{"formula": "YPd2Si2", "case": "(100) film, about 8 Å thick, with Au for the outermost Pd", "xc": "HSE06", "computed band gap [eV]": 0.00}
{"formula": "Al2In3As4Sb", "sg": "Imm2", "xc": "vdW-DF-cx", "computed band gap [eV]": 0.16}